DFT results

compound; system; method; remark; thermodynamic transition level ε(+2/0) relative to the 4H-SiC valence band maximum [eV]
oxygen vacancy near the interface of nitridation-treated SiO2 on the polar surfaces of 4H-SiC; defect 3.0 Å deep in amorphous SiO2 from interface no. 1, nitridated SiO2 on the Si face of (0001) 4H-SiC, at a site bound to 2 Si; HISS; "one site in one model; a lower state of another sort isn't counted; the same calculation in HSE06 missed its lab check"; 1.17